Calculated properties

zinc-blende GaAs in F-43m, Hf on Ga's site, charge +1
functional: r2SCAN
Hf self-force constant (same in all directions): 14.1 eV/Å²

BN in F-43m, #216, Hf_B, defect charge of +1
functional: HSE06
remark: from a small supercell, whose images affect the defect strongly
Hf self-force constant (same in all directions): 47.3 eV/Å²